First-principles data

Task: estimate the r²SCAN result for YNiRh$_4$Ga$_2$ (P4/mmm, no. 123).
Answer: average partial charge on yttrium by Bader partitioning 1.61 e, average partial charge on nickel by Bader partitioning 0.27 e, average partial charge on rhodium by Bader partitioning -0.66 e and average partial charge on gallium by Bader partitioning 0.38 e

Q: What does r²SCAN give for Y$_4$PtSe$_3$ (Cmmm, no. 65)?
A: The average Bader volume of Y is 15.8 Å³, the average Bader volume of Pt is 35.5 Å³ and the average Bader volume of Se is 32.4 Å³.

Task: estimate the r²SCAN+U+rVV10 result for Tl2NiCl5 (P4/mmm).
Answer: occupied Cl 3p band center relative to the valence band maximum -1.83 eV

Task: estimate the r²SCAN+rVV10 result for Rb$_2$AuTaSe$_4$ (Fddd, no. 70).
Answer: average Bader volume of Rb 28.8 Å³, average Bader volume of Au 26.5 Å³, average Bader volume of Ta 15.3 Å³ and average Bader volume of Se 37.5 Å³